Calculated properties

| Compound | Case | Method | Remark | Number of contacts from film Zr to electrode Ir, normalized by interface area [per nm²] | Shortest contact distance between film Zr and electrode Ir atoms [angstrom] | Average Zr–Ir contact length (Zr in the film, Ir in the electrode) [angstrom] |
|---|---|---|---|---|---|---|
| polar o-phase (Pca21) Hf₀.₅Zr₀.₅O₂ (111) layer between two grounded Ir (111) contacts | 6 cation planes thick, ordered alloy, fcc Ir strained to fit the film, abrupt single-domain model, polarization counted from cubic fluorite, with 1 O added for each outermost cation at its top interface, polarized toward the top interface, at the interface that the polarization points toward | r²SCAN+rVV10 | not checked against measurements | 11.0 | 3.57 | 3.64 |